(001) ordered Ge0.25Si0.75 surface (Cmcm), 5.9 Å layer with hydrogen surface passivation
functional: GGA-PBE
film thickness t between the outermost non-hydrogen atom centers: 3.989 Å
shortest distance between non-H atoms: 2.359 Å

BiSbSeTe2 (R3m), sheet, 3 layers
functional: PBE+D3(BJ)
average nearest-neighbour interatomic distance: 3.010 Å
geometric thickness (center to center of the outermost atoms): 26.89 Å
average layer-to-layer distance: 9.872 Å

(110) chalcopyrite zinc silicon diphosphide surface (I-42d), 13.4-Å-thick slab
functional: HSE06@PBE
calculated smallest direct gap: 1.746 eV
measured: bulk ZnSiP2 (I-42d): smallest direct gap 3.03 eV (80 K, thermoreflection)

(010) Zr2Ti2VN5 surface (Immm), 4.4-Å-thick slab
functional: GGA-PBE
remark: not the ground state
average nearest-neighbour interatomic distance: 2.109 Å
film thickness t from the outermost nuclear positions: 2.975 Å
shortest interatomic distance: 2.051 Å

Ba3EuO4 (Pm-3m)
functional: GGA-PBE
crystallographic density D_x: 6.372 g/cm³
average nearest-neighbour interatomic distance: 2.735 Å
unit-cell edge length a: 5.470 Å
average distance between Eu and its 6 nearest neighbours: 2.735 Å
average distance between Ba and its 6 nearest neighbours: 2.735 Å

gamma-brass (Cu5Zn8), neutral copper on the zinc site (11-fold site), cell size N_atoms = 26
functional: GGA-PBE
remark: doubtful: the average over energy may be far from the value at the Fermi level itself, and can even change the other way
mean density of states in a window of roughly ±0.4 eV centred on E_F: 0.237 states/eV per atom

ordered Sn0.2Si0.8C (Cm)
functional: MACE-MPA-0 (machine-learned potential)
atomic volume: 11.6 Å^3/atom

HfNbCN (R3m), O substituting for N, 25% O
functional: r²SCAN
mean density of states in a window of roughly ±0.4 eV centred on E_F: 0.249 states/eV per atom

zinc-blende CdS (F-43m), (110) surface, 10.5 Å film
functional: Stillinger-Weber (force field)
surface energy γ: 0.92 J/m2

(001) Ni3Al4 surface (C2/m), 4.6-Å-thick slab
functional: GGA-PBE
surface energy γ: 1.41 J/m2

shandite-type Ni3In2S2, neutral interstitial nitrogen atom, cell size N_atoms = 28
functional: r²SCAN
mean density of states in a window of roughly ±0.4 eV centred on E_F: 0.404 states/eV per atom

Cr5P4I4 (P3m1)
functional: GGA-PBEsol
unit-cell edge length a: 7.282 Å
unit cell dimension c: 5.870 Å

Ca3GeS (Pnma), nitrogen on the sulfur site, 12.5% N doping
functional: HSE
remark: doubtful
net magnetic moment of the simulation cell (spin only): 1 μ_B

(100) Lu4S5O surface (C2), 14.7-Å-thick slab
functional: GGA-PBEsol
CBM depth below vacuum: 3.20 eV

(110) titanium surface (Fm-3m), 8.6-Å-thick slab
functional: MEAM (force field)
surface energy γ: 2.59 J/m2
measured: Ti (phase not stated): mean surface energy 1.7 J/m² (high temperature, printed temperature unit doubtful)

titanium monosilicide (Cmmm)
functional: r²SCAN
formation energy per atom: -0.54 eV per atom
measured: TiSi (Pnma): formation enthalpy -39.2 kcal/mol (298 K)